Compound  Case  Theory  Remark  Result
atomic I adsorbed on Al/Ni-terminated NiAl(110) precovered with 4.3 I per nm²  surface cell area 0.94 nm²  rev-vdW-DF2  -  shortest I–Ni bond length between adsorbate and surface 2.68 Å; shortest I–Al bond length between adsorbate and surface 2.82 Å
SiHI<sub>2</sub>* on the Ni-terminated δ-Ni<sub>2</sub>Si(100) surface (axes b < a < c)  -  rev-vdW-DF2  some starts fell apart, so it may be short-lived  shortest I–Ni bond length between adsorbate and surface 2.51 Å; shortest Si–Ni bond length between adsorbate and surface 2.26 Å; maximum I–Si bond distance in the adsorbate 2.79 Å; Si-H bond length of the adsorbed species 1.49 Å